## OH group replacing one Se atom in a suspended 1T-PtSe$_{2}$ monolayer
hybrid DFT (HSE06) results
remark: such sites, shapes and spins missed their lab check
total spin magnetisation (q = +1): 0.0 μ_B
total spin magnetisation (q = 0): 1 μ_B
total spin magnetisation (q = -1): 0.0 μ_B

## Si vacancy with added 2 H near the interface of SiO2 on 4H-SiC(11-20), 2.3 Å into the 4H-SiC from interface 1
hybrid DFT (HSE06) results
remark: one site in one model
net spin moment, q = -1: 1 μ_B
peak single-atom spin from Hirshfeld population analysis, on C, in the -1 charge state: 0.56 μ_B